Computed values

crystal  space group  case  experiment  functional  remark  B0 [GPa]
ordered AlP0.875As0.125  Fmm2, no. 42  -  -  DFT (r2SCAN)  -  89
Hf2ZrNi4Sb4  I-42m  -  -  MACE-MPA-0 (machine-learned potential)  -  118
Nb3Au2  I4/mmm, no. 139  -  -  DFT (r2SCAN)  -  186
ordered MgS0.25Te0.75  P3m1, no. 156  -  -  DFT (r2SCAN)  -  41
AlB4N5  I-4, no. 82  -  -  PET-MAD-S 1.6 (machine-learned potential)  -  361
CeGd2In3  P4/mmm, no. 123  -  -  DFT-PBEsol  -  57
MoPtTi  Cmmm, no. 65  -  -  DFT-PBEsol  -  230
PtPdAuGa  P4mm, no. 99  -  -  hybrid DFT (HSE06)  -  175
NbReS3Se  P3m1, no. 156  -  -  rVV10  -  47
Hf2CoRh  P4/mmm, no. 123  -  -  PET-OMat-S (machine-learned potential)  -  162
TiGa7  Fm-3m, no. 225  cell parameters taken from TiAl7  -  HSEsol  -  97
Ti2V2C3  R3m, no. 160  -  -  MACE-MPA-0 (machine-learned potential)  -  224
LiSb3O4Br2  Amm2, no. 38  cell parameters taken from LiSb3O4Cl2  -  SevenNet-l3i5+D3(BJ) (machine-learned potential)  -  76
LiAgAl2Se4  I-4  -  -  HISS  -  50
LiBi4Ta3O14  C2/c, no. 15  -  -  DFT-PBEsol  -  126
Ca2NiN2  C2/m, no. 12  -  -  DFT-PBEsol  -  81
LaInSeTe  R3m, no. 160  -  -  hybrid DFT (HSE06)  -  28
W2CoPd4Cu  P4/mmm, no. 123  -  -  SevenNet-0 (machine-learned potential)  -  225
SrLi2Pd  Cmcm, no. 63  -  -  hybrid DFT (HSE06)  -  26
ZrPt2S3Se3  P3m1, no. 156  -  -  rVV10  -  47
Mg2GaAl3O8  R3m, no. 160  -  -  SevenNet-l3i5 (machine-learned potential)  -  178
MgCuInTe3  Cm, no. 8  -  -  DFT-PBEsol  -  45
rock-salt GaN  Fm-3m, no. 225  -  bulk modulus 208 GPa (NaCl type, high-pressure phase, equation-of-state fit, high-pressure X-ray diffraction)  DFT-PBEsol  -  232
KZnSbBr2Cl4  C2, no. 5  -  -  DFT-PBEsol  -  16
SnS2  Fd-3m, no. 227  -  SnS2 (berndtite, P-3m1): bulk modulus 29 GPa (single crystal, isothermal, linear P-V fit to 5 GPa, static compression)  DFT (r2SCAN)  -  45
Ca2Cu2BiSb  P-4m2, no. 115  -  -  SevenNet-0 (machine-learned potential)  -  48
AgTaO3  Pm-3m, no. 221  cell parameters taken from KTaO3  -  DFT (r2SCAN)  -  203
TiTaNb2W4  C2/m, no. 12  -  -  PET-OMat-S (machine-learned potential)  -  219
CsTaH6  R-3  -  -  PET-MAD-S 1.6 (machine-learned potential)  doubtful  8
Hf6Si2BC  C2/m, no. 12  -  -  PET-OMat-S (machine-learned potential)  -  155
Lu3PbC  Pm-3m, no. 221  cell parameters taken from Lu3SnC  -  PET-OMat-S (machine-learned potential)  -  92
ScSeF  C2/m, no. 12  -  -  rev-vdW-DF2  -  72